Simulation summary

At the r2SCAN level, an ordered alloy with Si substituting for 1 of 8 Ge atoms in Ge (Fd-3m, No. 227) (P-43m Ge7Si cell, zero net charge, (111)[11-2] shear deformation with all other strains free to relax) shows a Ge–Ge distance for the most elongated Ge–Ge neighbor pair under 33.2% shear strain of 2.547 Å and a Ge–Ge distance for the most elongated Ge–Ge neighbor pair under 35% shear strain of 2.552 Å.